DFT results

HSE06//r2SCAN+rVV10 run on initially bare amorphous Al2O3, after replacing 2.7 O per nm² by 2 Cl each, removal of one surface atom as AlCl3(g), 1.11 nm² cell (remark: not checked against measurements; a rebuilt layer, which a real surface needn't reach; an upper bound; one patch of a glass that a learned potential made) finished: ΔE_rem (minimum over sites found, any ligands supplied by the surface) = 3.75 eV
rev-vdW-DF2 on r2SCAN+rVV10 geometries run on one Sn atom on a freestanding ML h-BN membrane with a tetra-vacancy (B site and its three nearest-neighbour sites empty) (remark: the same calculation in r2SCAN+rVV10 missed its lab check) finished: binding strength at the deepest site, measured from the isolated atom (positive if bound) = 1.30 eV, ETS (through-sheet penetration, free atom = 0) = 0.44 eV, ΔE at the most stable site, relative to an adatom on the defect-free sheet = -0.78 eV, energy relative to an adatom on the pristine sheet at the transition state for passing through = 0.96 eV
ωB97X-D3(BJ) run on gaseous TaI2⁺, triplet, cation of: tantalum diiodide finished: ω_1 (harmonic, 3 modes in ascending order) = 46 cm⁻¹, ω_2 (harmonic, 3 modes in ascending order) = 242 cm⁻¹, ω_3 (harmonic, 3 modes in ascending order) = 278 cm⁻¹
DFT-LDA run on polar o-Hf0.5Zr0.5O2 co-doped on the cation sublattice with In (12.5%) and Ta (12.5%), stress-free cell, one SQS of composition Hf12Zr12In4Ta4O64, uniform +P to -P reversal, polar ↔ spacer layers (remark: not checked against measurements) finished: ΔE between final and initial polarization states, E_final − E_initial, with dopants kept on their original sites = -1.8 meV per formula unit, Psp (half the switching charge along c) = 56.3 μC/cm²
CCSD(T)//PBE0-D3(BJ) run on the gas-phase reaction GeEt2 → GeEt + Et finished: bond-breaking enthalpy at 298 K = 256.7 kJ mol⁻¹
ωB97M-V//r2SCAN+rVV10 run on aniline adsorbed on fluorinated β-Ga2O3(010), with 2.9 terminal F and 8.7 bridging F per nm², molecular adsorbate, areal density 0.73 nm⁻² (remark: not checked against measurements; the surface is metastable, as it has a lower form; a bond of the surface opens) finished: energy of adsorption, negative when adsorption is favorable = -2.28 eV
scalar-relativistic r2SCAN run on Hf–Re pair (neutral atoms, isolated), positive sign corresponds to δ+ on Re, lowest electronic state obtained finished: dipole moment μ at an interatomic distance of 1 Å = -2.64 D, dipole moment μ at an interatomic distance of 1.1 Å = -2.81 D, dipole moment μ at an interatomic distance of 1.2 Å = -2.79 D, dipole moment μ at an interatomic distance of 1.3 Å = -2.60 D, dipole moment μ at an interatomic distance of 1.4 Å = -2.34 D, dipole moment μ at an interatomic distance of 1.5 Å = -2.14 D
rev-vdW-DF2//r2SCAN+rVV10 run on bilayer-stepped 4H-SiC(0001), otherwise H-saturated, reaction C2H4(g) → C2H4* (addition to dangling bonds; one C atom bonds to each site) at two neighbouring atoms of a step's edge (bare C and bare C), 2.62 nm² surface cell (remark: r2SCAN+rVV10 missed its lab check on barriers; a spin crossing wasn't calculated; a structure isn't fully relaxed; its electronic state is in doubt) finished: transition-state energy relative to the adsorbed state = 0.29 eV, ΔE‡ measured from the infinitely separated reactants = 0.05 eV, reverse activation barrier Ea(rev) = 3.30 eV, overall activation energy, largest rise from any state to a later one = 0.29 eV